First-principles data

r²SCAN gives a neutral Ti antisite on the Co site (Ti_Co) in Ti5Co3 (P63/mcm) (32 atoms/cell) an average outward movement of the atoms coordinating the defect site of 0.100 Å and a largest displacement of a host atom of 0.187 Å.
PBEsol+DMFT predicts that a (10-10) film of Co3AuSn2 (about 11 Å thick (on the ordered crystal's own axes), with Si for the outermost Sn) has a largest long-lived d-shell local moment in the paramagnetic state of 1.086 μ_B, a largest instantaneous d-shell magnetic moment of 1.616 μ_B and a quasiparticle mass enhancement factor m*/m_b of 2.683.
PBEsol predicts that the (100) surface of Gd2CoAl4Ge2 (I4/mmm) (6.2 Å film) has a mean NN distance of 2.579 Å, a distance between the top and bottom atomic planes of the slab of 4.231 Å and a shortest interatomic distance of 2.342 Å.
r²SCAN predicts that P substituting for Si (site 9 of 9) in Ge7Si9 (Cm) (1 in 27) has a theoretical gap between the highest occupied and lowest unoccupied levels of 0.000 eV.
AM05 gives a neutral S vacancy (next to 2 Re) in Re3SnS4Te4 (R3m) (24-atom cell, from the pure elements) (remark: doubtful: it includes the strain energy of another functional's geometry) a defect formation energy of 2.90 eV.
PBEsol+DMFT gives a CoAuSn4(101) slab (P4/mmm) (film thickness 3.7 Å) a theoretical bandgap energy of 0.00 eV.
r²SCAN gives O-site P (P_O) (site 10 of 10) in BaTa6O16 (Amm2) (P doping level: 6.25%) a net μ_spin per cell of 1 μ_B and a highest spin magnetic moment among all atomic sites of 0.541 μ_B.
r²SCAN predicts that a Fe6Co5Ni(10-10) slab (P-3m1) (film thickness 10.3 Å) has an electron work function of 4.17 eV.
HSE06 gives Ga-site Pb (Pb_Ga) in ZrAuGa (Pnma) (1-in-8 replacement) (remark: doubtful: it includes the strain energy of another functional's geometry) an energy of substitution of 1.60 eV.
r²SCAN predicts that a Ni4InSb(110) slab (Cmcm) (film thickness 10.9 Å) has a theoretical bandgap energy of 0.00 eV.
PET-OMat-S (machine-learned potential) predicts that a neutral Ta monovacancy (v_Ta) (next to 6 Ge, 7 Ta and 1 V) in Ta9VGe6 (Amm2) (pure-element reservoirs, 32-atom supercell) has a defect formation energy of 0.57 eV.
PBEsol gives a MgYPd4Sn2(10-10) slab (R-3m) (film thickness 5.3 Å) a γ_surf of 1.19 J/m2.